Ca3Fe2Hf2SiO12 (I4_1/acd, tetragonal) was studied in HSE06, where its calculated smallest valence-to-conduction band separation at the same k-point equals 4.37 eV and its calculated SOC-corrected band gap equals 4.36 eV.
ScPuO5 (C2/c) was studied in HSE06, where its calculated smallest valence-to-conduction band separation at the same k-point equals 2.91 eV.
C30H32N2O8 (P-1, triclinic) was studied in HSE06, where its calculated smallest valence-to-conduction band separation at the same k-point equals 3.08 eV and its calculated SOC-corrected band gap equals 3.06 eV.
Within HSE06, NiSi3P4 (I-42m, tetragonal) is found to have a calculated smallest valence-to-conduction band separation at the same k-point of 0.99 eV and a calculated SOC-corrected band gap of 0.90 eV.
Within HSE06, Cu3(PO4)2 (P21/c) is found to have a calculated smallest valence-to-conduction band separation at the same k-point of 3.91 eV.
Na6CdI8 (Fm-3m, cubic) was studied in r2SCAN+rVV10, where its calculated smallest valence-to-conduction band separation at the same k-point equals 2.95 eV and its calculated SOC-corrected band gap equals 2.68 eV.
Within HSE06, BaAmVO4 (I4mm, tetragonal) is found to have a calculated smallest valence-to-conduction band separation at the same k-point of 0.84 eV.
Within HSE06, C20H14SSe (P-1, triclinic) is found to have a calculated smallest valence-to-conduction band separation at the same k-point of 4.53 eV and a calculated SOC-corrected band gap of 4.51 eV.